Calculated properties

| crystal | space group | case | method | Sn isomer shift δ (vs. CaSnO₃ or SnO₂) [mm/s] | electric quadrupole splitting at the tin nucleus [mm/s] | tin electric field gradient (Vzz) [×10²¹ V/m²] | ηQ(Sn) |
|---|---|---|---|---|---|---|---|
| orthorhombic La₂Al₃Sn | Pmm2, No. 25 | 119Sn Mössbauer spectrum | DFT (r2SCAN) | 1.69 | 0.44 | -5.32 | 0.01 |